Compound; Space group; System; Functional; Remark; Result
MgZnO2; Pmc21, orthorhombic; Pb dopant on a Mg site (Pb_Mg), atomically ordered alloy; DD-RSH-CAM; -; "zero phonon line (hole capture at charge +1) 2.88 eV; relaxation energy (hole capture at charge +1) 1.19 eV; mean phonon energy (hole capture at charge +1) 65 meV; lower bound on the Huang Rhys factor (hole capture at charge +1) 18.4; classical barrier to nonradiative capture (hole capture at charge +1) 0.60 eV; emission peak if radiative (hole capture at charge +1) 1.69 eV"
ZrSiO4 (zirconium silicate); I41/amd, tetragonal; As interstitial defect (As_i); r²SCAN with HSE06 band edges; a lower state may be missing; "zero phonon line (hole capture at charge +1) 3.29 eV; relaxation energy (hole capture at charge +1) 1.54 eV; emission width at 300 K (hole capture at charge +1) 0.78 eV"
GaAl3P4; P-43m, cubic; W dopant on a Ga site (W_Ga), atomically ordered alloy; DD-RSH-CAM; -; "zero phonon line (hole capture at charge 0) 1.61 eV; relaxation energy (hole capture at charge 0) 0.19 eV; mean phonon energy (hole capture at charge 0) 43 meV; lower bound on the Huang Rhys factor (hole capture at charge 0) 4.4; classical barrier to nonradiative capture (hole capture at charge 0) 2.73 eV; emission peak if radiative (hole capture at charge 0) 1.43 eV"
GaAl7N8; Cm, monoclinic; Pt dopant on a Ga site (Pt_Ga), atomically ordered alloy; DD-RSH-CAM; -; "zero phonon line (hole capture at charge -1) 3.35 eV; relaxation energy (hole capture at charge -1) 0.59 eV; mean phonon energy (hole capture at charge -1) 76 meV; lower bound on the Huang Rhys factor (hole capture at charge -1) 7.8; classical barrier to nonradiative capture (hole capture at charge -1) 3.21 eV; emission peak if radiative (hole capture at charge -1) 2.76 eV"